Compound; Symmetry; Functional; Remark; Volume dependence of the magnetic moment, ∂ln m/∂ln V; Inverse volume compressibility [GPa]
CoNi3; P63/mmc; r²SCAN; -; 0.53; 220
A-site-ordered perovskite DyCu3Mn4O12; -; r²SCAN+U; 4f moments left out; 0.75; 221
MgFe2Al9; P6/mmm, No. 191; r²SCAN; -; 2.71; 68.2
Co8Ir; I4/mmm; r²SCAN; -; 0.46; 209
Sc8Fe2Zn; Imm2, No. 44; r²SCAN; -; 1.30; 64.6
La2Zn3Ge; Pmm2, No. 25; r²SCAN; -; 0.40; 64.6
CoPt3; I4/mmm, No. 139; r²SCAN; -; 0.60; 243
Ba2MnIr3O12; R-3m, No. 166; r²SCAN; -; 0.42; 118
Sc5CBi2Sb; P4/mmm, No. 123; r²SCAN; -; 2.80; 75.8
Hf4Fe3Ru; P4/mmm; r²SCAN; -; 3.59; 169
LaNi2; P6/mmm; r²SCAN; -; 1.64; 89.7
VCr5Ge2; P-4m2, No. 115; r²SCAN; -; 12.7; 219
Y6CuSb2; P-62m, No. 189; r²SCAN+rVV10; -; 0.59; 63.9
Mn3CoP4; Pm, No. 6; r²SCAN; -; 2.42; 121
Sc3Mn2Si3; Cmcm, No. 63; r²SCAN; -; 1.06; 98.7
MgFeAl4; Pmma, No. 51; r²SCAN; -; 2.11; 73.4
CrZrSe3; R-3, No. 148; r²SCAN; -; 0.25; 71.6
Cr2Rh2C; R-3m; r²SCAN; -; 4.64; 231
Mn2Pd9Ag; P4/mmm, No. 123; r²SCAN; -; 0.29; 161
Co2Pt; I4/mmm; r²SCAN; -; 0.42; 225
Y6RhZn; I4/mmm, No. 139; r²SCAN; -; 0.31; 53.6
Nb2VSe4; C2/m, No. 12; r²SCAN; -; 0.84; 85.0
TiCo4Ga5; P4/mmm; r²SCAN; -; 3.19; 162
CoMn4O8; C2/m; r²SCAN+U; -; 0.19; 96.0